First-principles data

Ba2Ti7O16 (space group R-3), hole transport | HSE06 + spin-orbit coupling | Seebeck coefficient at 600 K (doping 1e+18 per cm³) 808 μV/K | Seebeck coefficient at 600 K (doping 1e+19 per cm³) 610 μV/K | Seebeck coefficient at 600 K (doping 1e+20 per cm³) 411 μV/K | Seebeck coefficient at 600 K (doping 1e+21 per cm³) 211 μV/K
pyroxene CaCoGe2O6, at 300 K | r²SCAN+U | frequency below which heat is carried in 100 nm grains (50%) 86 cm-1 | frequency below which heat is carried in 100 nm grains (90%) 229 cm-1
Mg3Nb2O8 (space group Cmce), hole transport | r²SCAN + spin-orbit coupling (remark: The holes are so heavy that they may hop rather than move in bands, which the calculation assumes) | Seebeck coefficient at 900 K (doping 1e+18 per cm³) 819 μV/K | Seebeck coefficient at 900 K (doping 1e+19 per cm³) 620 μV/K | Seebeck coefficient at 900 K (doping 1e+20 per cm³) 422 μV/K | Seebeck coefficient at 900 K (doping 1e+21 per cm³) 222 μV/K
low clinoenstatite MgSiO3, at 300 K | DFT (r2SCAN) | frequency below which heat is carried (50%) 92 cm-1 | frequency below which heat is carried (90%) 278 cm-1